{"compound": "Cs2Au3Sb4", "space_group": "Fmmm, no. 69", "method": "r²SCAN+rVV10", "quadrupole coupling size (Sb) [MHz]": 188, "highest NQR line (Sb) [MHz]": 55.1}